Calculated properties

Compound & Space group & Method & Result \\
\hline
TiNiZn$_2$ & Fm$\bar{3}$m, #225 & DFT (r2SCAN) & E$_f$ -0.23 eV atom⁻¹ \\
ReCo$_2$Pd$_2$ & P6$_3$/mmc, #194 & DFT (r2SCAN) & max. atomic moment 1.92 Bohr magnetons; magnetisation μ$_{0M}$ 0.00 T; absolute value of the spin polarization at E$_F$ 0.0 %; energetic preference for ferromagnetism over the lowest-lying alternative ordering -60 meV per magnetic atom \\
ScCo$_2$B$_2$ & I4/mmm, #139 & DFT (PBE) & volume per atom 10.2 Å³/atom \\
InTaS$_3$I & Cmc2$_1$, #36 & PET-OMat, harmonic, on a structure that the potential relaxed and DFT didn't & lowest Γ-point optical phonon frequency from a machine-learned potential (negative if imaginary) 4 cm^-1; highest Γ-point phonon frequency without LO-TO splitting (machine-learning potential) 396 cm^-1; lowest phonon frequency at cell-doubling wavevectors from a machine-learning potential (negative if imaginary) 2 cm^-1; imaginary soft-mode frequency from an ML potential (most negative value, 0 if none) 0 cm^-1; highest phonon frequency from a machine-learned interatomic potential 396 cm^-1; average phonon frequency from a machine-learning interatomic potential 179 cm^-1 \\